Calculations on a Si dopant on an As site (next to 6 Nb) in AsCNbTa (space group P-6m2) (sublattice concentration 1/8) with AM05 (remark: doubtful: it includes the strain energy of another functional's geometry) yield a substitutional energy of 0.3 eV. With AM05, we obtain for a Si dopant on a Ge site (next to 4 Ge and 4 Hf) in HfAgGe2 (hafnium silver germanide) (space group P4/nmm) (sublattice concentration 1/16) (remark: doubtful: it includes the strain energy of another functional's geometry) a substitutional energy of -0.1 eV.